| crystal | space group | functional | result |
|---|---|---|---|
| Ti2VB4 | Imm2 | r2SCAN | ρph(300 K) along the best-conducting direction (r2SCAN) 8.88 μΩ·cm; ratio of the largest to the smallest principal resistivity calculated with r2SCAN 2.12; phonon-limited resistivity at 77 K from the Ziman formula (r2SCAN) 0.45 μΩ·cm; phonon-limited (1/ρ)(dρ/dT) at T = 300 K from r2SCAN 0.517 % per K; electron momentum relaxation time at 300 K (Drude model) 22.5 fs; r2SCAN plasma frequency 4.07 eV |
| tetragonal YCdGe | I4/mmm, no. 139 | r2SCAN | ρph(300 K) along the best-conducting direction (r2SCAN) 13.79 μΩ·cm; ratio of the largest to the smallest principal resistivity calculated with r2SCAN 3.34; phonon-limited resistivity at 77 K from the Ziman formula (r2SCAN) 2.90 μΩ·cm; phonon-limited (1/ρ)(dρ/dT) at T = 300 K from r2SCAN 0.358 % per K; electron momentum relaxation time at 300 K (Drude model) 19.1 fs; r2SCAN plasma frequency 3.78 eV |
| hexagonal HfBeSi | P6_3/mmc, no. 194 | r2SCAN | ρph(300 K) along the best-conducting direction (r2SCAN) 12.53 μΩ·cm; ratio of the largest to the smallest principal resistivity calculated with r2SCAN 1.07; phonon-limited resistivity at 77 K from the Ziman formula (r2SCAN) 1.49 μΩ·cm; phonon-limited (1/ρ)(dρ/dT) at T = 300 K from r2SCAN 0.42 % per K; r2SCAN Drude scattering time τ at 300 K 47.4 fs; r2SCAN plasma frequency 2.81 eV |
| VSiB | Cmcm | r2SCAN | ρph(300 K) along the best-conducting direction (r2SCAN) 9.24 μΩ·cm; ratio of the largest to the smallest principal resistivity calculated with r2SCAN 2.05; Ziman resistivity ρe-ph at T = 77 K 0.49 μΩ·cm; phonon-limited (1/ρ)(dρ/dT) at T = 300 K from r2SCAN 0.492 % per K; r2SCAN Drude scattering time τ at 300 K 40.2 fs; r2SCAN plasma frequency 3.10 eV |
| TiNbS2 | P-6m2 | r2SCAN | ρph(300 K) along the best-conducting direction (r2SCAN) 15.50 μΩ·cm; ratio of the largest to the smallest principal resistivity calculated with r2SCAN 1.42; phonon-limited resistivity at 77 K from the Ziman formula (r2SCAN) 1.75 μΩ·cm; phonon-limited (1/ρ)(dρ/dT) at T = 300 K from r2SCAN 0.40 % per K; r2SCAN Drude scattering time τ at 300 K 12.8 fs; r2SCAN plasma frequency 4.45 eV |
| orthorhombic Ti3ZnN | Cmcm, no. 63 | r2SCAN | ρph(300 K) along the best-conducting direction (r2SCAN) 24.05 μΩ·cm |
| tetragonal Sr2Pd4P3 | I-4m2, no. 119 | r2SCAN | ρph(300 K) along the best-conducting direction (r2SCAN) 31.45 μΩ·cm |
| tetragonal YRu2P2 | I4/mmm, no. 139 | r2SCAN | ρph(300 K) along the best-conducting direction (r2SCAN) 12.97 μΩ·cm |
| tetragonal CaH | P4/nmm, no. 129 | r2SCAN | ρph(300 K) along the best-conducting direction (r2SCAN) 8.40 μΩ·cm |
| CaCo2Si2 | I4/mmm | r2SCAN | ρph(300 K) along the best-conducting direction (r2SCAN) 8.43 μΩ·cm; ratio of the largest to the smallest principal resistivity calculated with r2SCAN 1.68; phonon-limited resistivity at 77 K from the Ziman formula (r2SCAN) 1.06 μΩ·cm; phonon-limited (1/ρ)(dρ/dT) at T = 300 K from r2SCAN 0.41 % per K; r2SCAN Drude scattering time τ at 300 K 24.9 fs; r2SCAN plasma frequency 4.12 eV |
| rhombohedral NaNbMoB6 | R3m, no. 160 | r2SCAN | ρph(300 K) along the best-conducting direction (r2SCAN) 14.86 μΩ·cm; ratio of the largest to the smallest principal resistivity calculated with r2SCAN 1.26; phonon-limited resistivity at 77 K from the Ziman formula (r2SCAN) 1.03 μΩ·cm; phonon-limited (1/ρ)(dρ/dT) at T = 300 K from r2SCAN 0.508 % per K; r2SCAN Drude scattering time τ at 300 K 39.3 fs; r2SCAN plasma frequency 2.69 eV |
| hexagonal ordered Ba0.5Sr0.5PtC3 | P6mm, no. 183 | r2SCAN | ρph(300 K) along the best-conducting direction (r2SCAN) 4.54 μΩ·cm; ratio of the largest to the smallest principal resistivity calculated with r2SCAN 31.29; phonon-limited resistivity at 77 K from the Ziman formula (r2SCAN) 0.95 μΩ·cm; phonon-limited (1/ρ)(dρ/dT) at T = 300 K from r2SCAN 0.537 % per K; r2SCAN Drude scattering time τ at 300 K 41.3 fs; r2SCAN plasma frequency 4.20 eV |
| hexagonal BaCo2Al9 | P6/mmm, no. 191 | r2SCAN | ρph(300 K) along the best-conducting direction (r2SCAN) 8.91 μΩ·cm; ratio of the largest to the smallest principal resistivity calculated with r2SCAN 2.36; phonon-limited resistivity at 77 K from the Ziman formula (r2SCAN) 1.72 μΩ·cm; phonon-limited (1/ρ)(dρ/dT) at T = 300 K from r2SCAN 0.39 % per K; r2SCAN Drude scattering time τ at 300 K 34.0 fs; r2SCAN plasma frequency 3.15 eV |
| cubic NaPtH3 | Pm-3m, no. 221 | r2SCAN | ρph(300 K) along the best-conducting direction (r2SCAN) 1.27 μΩ·cm; ratio of the largest to the smallest principal resistivity calculated with r2SCAN 1; Ziman resistivity ρe-ph at T = 77 K 0.05 μΩ·cm; phonon-limited (1/ρ)(dρ/dT) at T = 300 K from r2SCAN 1 % per K; r2SCAN Drude scattering time τ at 300 K 62.9 fs; r2SCAN plasma frequency 7.82 eV |
| rhombohedral Sc2AsSe | R-3m, no. 166 | r2SCAN | ρph(300 K) along the best-conducting direction (r2SCAN) 17.68 μΩ·cm; ratio of the largest to the smallest principal resistivity calculated with r2SCAN 1.26; phonon-limited resistivity at 77 K from the Ziman formula (r2SCAN) 2.25 μΩ·cm; phonon-limited (1/ρ)(dρ/dT) at T = 300 K from r2SCAN 0.38 % per K; r2SCAN Drude scattering time τ at 300 K 12.4 fs; r2SCAN plasma frequency 4.57 eV |
| rock-salt LuBi | - | r2SCAN | ρph(300 K) along the best-conducting direction (r2SCAN) 25.50 μΩ·cm; ratio of the largest to the smallest principal resistivity calculated with r2SCAN 1; phonon-limited resistivity at 77 K from the Ziman formula (r2SCAN) 5.02 μΩ·cm; phonon-limited (1/ρ)(dρ/dT) at T = 300 K from r2SCAN 0.347 % per K; r2SCAN Drude scattering time τ at 300 K 39.6 fs; r2SCAN plasma frequency 2.20 eV |
| orthorhombic Ti2ZnAl3 | Cmmm, no. 65 | r2SCAN | ρph(300 K) along the best-conducting direction (r2SCAN) 12.53 μΩ·cm |
| orthorhombic CaRuB4 | Cmmm, no. 65 | r2SCAN | ρph(300 K) along the best-conducting direction (r2SCAN) 18.42 μΩ·cm; ratio of the largest to the smallest principal resistivity calculated with r2SCAN 3.44; Ziman resistivity ρe-ph at T = 77 K 1.66 μΩ·cm; phonon-limited (1/ρ)(dρ/dT) at T = 300 K from r2SCAN 0.479 % per K; r2SCAN Drude scattering time τ at 300 K 16.9 fs; r2SCAN plasma frequency 3.20 eV |
| tetragonal Ni5Be3H | P4/mmm, no. 123 | r2SCAN | ρph(300 K) along the best-conducting direction (r2SCAN) 6.34 μΩ·cm; ratio of the largest to the smallest principal resistivity calculated with r2SCAN 1.45; Ziman resistivity ρe-ph at T = 77 K 0.63 μΩ·cm; phonon-limited (1/ρ)(dρ/dT) at T = 300 K from r2SCAN 0.463 % per K; r2SCAN Drude scattering time τ at 300 K 28.9 fs; r2SCAN plasma frequency 4.89 eV |
| LiMgPdSn | F-43m | r2SCAN | ρph(300 K) along the best-conducting direction (r2SCAN) 8.27 μΩ·cm; ratio of the largest to the smallest principal resistivity calculated with r2SCAN 1; phonon-limited resistivity at 77 K from the Ziman formula (r2SCAN) 1.45 μΩ·cm; phonon-limited (1/ρ)(dρ/dT) at T = 300 K from r2SCAN 0.36 % per K; r2SCAN Drude scattering time τ at 300 K 13.8 fs; r2SCAN plasma frequency 6.56 eV |
| cubic ThSe | Pm-3m, no. 221 | r2SCAN | ρph(300 K) along the best-conducting direction (r2SCAN) 5.75 μΩ·cm |
| L12 TiRh3 | - | r2SCAN | ρph(300 K) along the best-conducting direction (r2SCAN) 12.02 μΩ·cm; ratio of the largest to the smallest principal resistivity calculated with r2SCAN 1; phonon-limited resistivity at 77 K from the Ziman formula (r2SCAN) 1.55 μΩ·cm; phonon-limited (1/ρ)(dρ/dT) at T = 300 K from r2SCAN 0.37 % per K; r2SCAN Drude scattering time τ at 300 K 10.6 fs; r2SCAN plasma frequency 6.19 eV |
| trigonal Y2H2O | P-3m1, no. 164 | r2SCAN | ρph(300 K) along the best-conducting direction (r2SCAN) 13.68 μΩ·cm; ratio of the largest to the smallest principal resistivity calculated with r2SCAN 1.35; phonon-limited resistivity at 77 K from the Ziman formula (r2SCAN) 1.45 μΩ·cm; phonon-limited (1/ρ)(dρ/dT) at T = 300 K from r2SCAN 0.423 % per K; electron momentum relaxation time at 300 K (Drude model) 16.1 fs; r2SCAN plasma frequency 4.29 eV |
| cubic Laves phase LaPt2 | - | r2SCAN | ρph(300 K) along the best-conducting direction (r2SCAN) 27.93 μΩ·cm; ratio of the largest to the smallest principal resistivity calculated with r2SCAN 1; phonon-limited resistivity at 77 K from the Ziman formula (r2SCAN) 5.96 μΩ·cm; phonon-limited (1/ρ)(dρ/dT) at T = 300 K from r2SCAN 0.34 % per K; r2SCAN Drude scattering time τ at 300 K 18.1 fs; r2SCAN plasma frequency 3.11 eV |